orthorhombic Pca2_1 HfO2:Al (6.25% of cation sites) with compensating vacancies on 1.56% and additional uncompensated vacancies on 1.56% of the O sites, zero stress, single Hf30Al2O62 SQS, homogeneous polarization switching via the tetragonal phase
functional: r2SCAN+rVV10
remark: this method missed its lab check; the tetragonal structure is distorted; real films switch at far lower fields
intrinsic coercive field from the path's steepest slope (forward): 15.8 MV/cm
intrinsic coercive field from the path's steepest slope (backward): 8.0 MV/cm

bare W(110), tris(dimethylamino)silane adsorbed on a full inhibitor layer of butanethiol (bound by BuSH → C4H9* + S* + ½ H2; 2.7 per nm²), less one molecule per cell,, 1.48 nm² cell, gas at 10 Pa
functional: transition-state theory on rev-vdW-DF2//r2SCAN+rVV10
remark: not checked against measurements; with estimated vibrations
log10 of the equilibrium fractional coverage by the intact molecule, ignoring reactions (250 °C): -7.2

gas-phase reaction WF6 + Si(OOH)(OSiH3)3 → W(OOSi(OSiH3)3)F5 + HF, second reactant: a molecular model of a hydroperoxide; surface modeled: silica
functional: r2SCAN-D4//ωB97X-D3(BJ)
remark: not checked against measurements
reaction enthalpy at 298 K: 24.5 kJ/mol

low-density non-crystalline InGaZnO4 (mass density 4.75 g/cm³), O atom (bonded to 1 In, 1 Ga and 1 Zn; 3.86 Å from the defect) at an O vacancy holding one H (charge -1; as H on metal; the missing O was bonded to 2 In, 1 Ga and 1 Zn; nearest metals Ga at 1.7 Å, Zn at 2.6 Å, In at 2.6 Å, In at 3.0 Å and Zn at 3.4 Å)
functional: LAK on r2SCAN geometries
remark: such values missed their lab check; a learned potential made the glass; it may ionize in a larger cell; metals trap two of the electrons, and in HSE06 such forms are almost never as stable as charge +1; includes a lasting rearrangement of the glass
quadrupole coupling C_Q of ¹⁷O: 4.79 MHz

pristine MgO (100) facet, surface O atom (bonded to H and 5 Mg; donating 2 H bonds to O; 0.1 Å above the adsorbate-free surface's top heavy atom) beside reacted HCOOH (split into CHO2 (on Mg) and H (on O)), surface concentration Γ = 0.71 nm⁻²
functional: r2SCAN+rVV10
remark: other products may be lower
bond length O-H: 0.98 Å
shortest bond length O-Mg: 2.10 Å
longest bond length O-Mg: 2.34 Å
shortest hydrogen-bond length from H to its acceptor (donated to O): 1.83 Å

third transition state in the aqueous cleavage of the Si-O bond of Si(NH2)3-OSiH3 (a cluster model of silicon oxynitride) by water, 3 further explicit waters, in pure water, associative path; at this point: H transfer
functional: B3LYP-D4/C-PCM
Si-O distance (bond to the leaving group): 1.666 Å
magnitude of the imaginary frequency: 1002 cm-1

the gas-phase dissociation GeH2(OH)⁺ → GeH2⁺ (as loosely held pieces) + OH
functional: ωB97M-V//ωB97X-D3(BJ)
remark: not checked against measurements
dissociation energy at 0 K: 4.34 eV

gaseous HfCp(OMe), name: (cyclopentadienyl)(methoxo)hafnium
functional: ωB97M-V//ωB97X-D3(BJ)
remark: not checked against measurements; spin-contaminated
vertical ionization energy: 6.29 eV
adiabatic ionization energy: 5.97 eV
vertical electron affinity: 0.15 eV
adiabatic electron affinity: 0.20 eV
anion vertical detachment energy: 0.23 eV

dried amorphous SiO2, with strained, exposed Si and 1.4 free OH per nm², N atom (bonded to H and 2 C, and to Si of the surface) of intact adsorbed HNMe2, coverage 0.69 per nm²
functional: HSE06 ΔSCF on r2SCAN+rVV10 geometries
remark: its lab check passed, but had no case like this; one small patch, and a learned potential made the glass; the surface is metastable, as it has a lower form
core-level N 1s binding energy (from the vacuum level of the adsorbate-free surface, calibrated to one measured line): 407.55 eV

clean Ir(111), Si atom (in C2H6Si; bonded to 2 C, and to 2 Ir of the surface) of the adsorbed product of the step SiMe3* → SiMe2* + Me* (earlier: SiMe3(NMe2) dissociates at its bond to NMe2), surface concentration Γ = 0.98 nm⁻²
functional: r2SCAN+rVV10
remark: the product may have lower forms
shortest bond length Si-C: 1.88 Å
longest bond length Si-C: 1.89 Å
shortest bond length Si-Ir (to the surface): 2.36 Å
longest bond length Si-Ir (to the surface): 2.37 Å
height above the adsorbate-free surface's top heavy atom: 2.0 Å

N3≡Si• dangling bond near the Si3N4/GaN polar-face interfaces, 5.1 Å into the amorphous Si3N4 from interface 2, the N face, (000-1), of GaN against Si3N4, total charge 0, reaction: Si• + HF → Si-F + H
functional: HISS
remark: one path at one site in one model; a higher saddle may be missing; more than one step, with one saddle converged; not checked against measurements
energy of the transition state relative to the neutral dangling bond alone and HF in the gas: 0.23 eV

bixbyite In2O3 in Ia-3, F on O's site, charge +1, no free-carrier scattering, 1e20 defects/cm³
functional: PBEsol (partly with r2SCAN force constants) + T-matrix and Boltzmann transport
remark: the same calculation in r2SCAN missed its lab check on dopants that give free carriers; the change in the bonds probably reaches beyond the atoms calculated
mean phonon-defect scattering rate from the mass change alone (0.5 THz): 1.1e-05 ns⁻¹
mean phonon-defect scattering rate from the mass change alone (1 THz): 0.00017 ns⁻¹
mean phonon-defect scattering rate from the mass change alone (1.5 THz): 0.00086 ns⁻¹
mean phonon-defect scattering rate from the mass change alone (2 THz): 0.0027 ns⁻¹
mean phonon-defect scattering rate from the mass change alone (3 THz): 0.0089 ns⁻¹
mean phonon-defect scattering rate from the mass change alone (4 THz): 0.011 ns⁻¹

4H-SiC in P63mc, Be dopant on a C site, k configuration on the C sublattice, M(q = +1) = 3 μ_B, M(q = 0) = 2 μ_B
functional: DD-r2SCAN
remark: one charge is never the lowest (negative U); the same atoms are lower as another defect; the spin is unsure; such barriers missed their lab check, and real ones can be far lower
Marcus capture barrier (electron capture at charge +1): 1.67 eV
Marcus capture barrier (hole capture at charge 0): 0.32 eV

amorphous Ga-Zn mixed oxide with a molar Ga-to-Zn ratio of 1:5, O atom (bonded to 4 Zn; 3.54 Å from the defect) at an O vacancy holding two H (charge +2; as one H on metal and a hydroxyl; the missing O was bonded to 2 Ga and 1 Zn; nearest metals Ga at 1.4 Å, Zn at 1.9 Å, Ga at 2.3 Å, Zn at 3.6 Å and Zn at 3.6 Å)
functional: HSE06 on r2SCAN geometries
remark: such values missed their lab check; a learned potential made the glass; includes a lasting rearrangement of the glass; the sign means little, as η is near 1
quadrupole coupling C_Q of ¹⁷O: -2.37 MHz

gas-phase dissociative electron attachment e⁻ + In(NMe2) → In + NMe2⁻
functional: r2SCAN-D4//ωB97X-D3(BJ)
remark: not checked against measurements
thermochemical threshold energy at 0 K: 1.92 eV

Cu2O(100) with 5.6 bridging OH/nm² (model of native copper oxide), reaction Zr(NMe2)4 → Zr(NMe2)3* + NMe2* (with further changes of bonds; Zr(NMe2)4 = tetrakis(dimethylamido)zirconium), supercell area of 1.43 nm²
functional: r2SCAN+rVV10
remark: this method missed its lab check on barriers; crowded by its periodic images; the saddle may be that of another motion
transition-state energy (relative to the separated reactants): -1.25 eV